DFT results

- La2PdO2 [I4/mmm, #139]: r2SCAN distance to the next valence band 1.17 eV
- ZnAu2F8 [P2_1/c, #14]: r2SCAN distance to the next valence band 0.00 eV
- P2N7H12Cl [P-1, #2]: r2SCAN+rVV10 distance to the next valence band 0.05 eV
- ordered CsI0.5Br3.5 [I4/mmm, #139]: r2SCAN+rVV10 distance to the next valence band 0.01 eV
- KRhP4O12 [C2/m, #12]: r2SCAN distance to the next valence band 0.00 eV
- CaZnBr4 [Cmcm, #63]: r2SCAN+rVV10 distance to the next valence band 0.00 eV
- ordered CsHg0.5Cd0.5F3 [Fm-3m, #225]: r2SCAN distance to the next valence band 0.00 eV
- CsPaAs2 [R-3m]: r2SCAN+rVV10 distance to the next valence band 0.18 eV
- LaOSe [Cmce]: r2SCAN distance to the next valence band 1.82 eV
- Zn4OF6 [P42/nmc]: r2SCAN distance to the next valence band 0.00 eV
- InTeS [P2_1/c, #14]: r2SCAN+rVV10 distance to the next valence band 0.00 eV
- C14H14O4 [P21]: r2SCAN+rVV10 distance to the next valence band 0.02 eV
- Tl2Mo7O22 [C2/c, #15]: r2SCAN distance to the next valence band 0.00 eV
- Cs2KGa9 [I-4m2, #119]: r2SCAN distance to the next valence band 0.46 eV
- C22H30NiS4 [P-1]: r2SCAN+rVV10 distance to the next valence band 0.50 eV
- FeC6N6H4 [P21/c]: r2SCAN+rVV10 distance to the next valence band 0.00 eV
- C20H10Cl2N2 [C2/c, #15]: r2SCAN+rVV10 distance to the next valence band 0.00 eV
- Cu2ZrTeSeS [C2/m, #12]: r2SCAN distance to the next valence band 0.22 eV
- CdGa2Cl4 [Pbam, #55]: r2SCAN+rVV10 distance to the next valence band 0.00 eV
- RaPbSn [P3m1, #156]: r2SCAN distance to the next valence band 0.85 eV
- K3Er2SbTe6 [C2/m, #12]: r2SCAN+rVV10 distance to the next valence band 0.13 eV
- Ba2(TeO2)(TeO3) [Pm, #6]: r2SCAN distance to the next valence band 2.63 eV
- C6H12O2 [P-1, #2]: r2SCAN+rVV10 distance to the next valence band 0.00 eV
- PbCdF4 [P4/mmm, #123]: r2SCAN distance to the next valence band 1.67 eV
- C8H14O4 [P1, #1]: r2SCAN+rVV10 distance to the next valence band 0.08 eV
- Fr2LiTlF6 [Fm-3m]: r2SCAN distance to the next valence band 0.00 eV
- Rb2Tl2ZnF6 [C2/m, #12]: r2SCAN distance to the next valence band 0.09 eV
- C28H10F10 [P-1, #2]: r2SCAN+rVV10 distance to the next valence band 0.43 eV
- LiGa2SbO6 [C2/c]: r2SCAN distance to the next valence band 0.19 eV
- Y3Sb5O12 [I-43m, #217]: r2SCAN distance to the next valence band 0.00 eV
- olivine-type Mg2SiS4: r2SCAN distance to the next valence band 0.12 eV
- K2YSbTe4 [P2/m, #10]: r2SCAN+rVV10 distance to the next valence band 0.27 eV